Be4SeO3 [P-43m] was studied in PBEsol, where its effective mass of electrons equals 0.42 m₀.

RbNaSb2S4 [C2] was studied in MS2, where its effective mass of electrons equals 0.50 m₀.

Ag4TiTe3S [Cm] was studied in PBEsol (remark: doubtful), where its effective mass of electrons equals 0.83 m₀.

CsRb3Tl2In2Te4 [Pm] was studied in LDA, where its effective mass of electrons equals 0.76 m₀.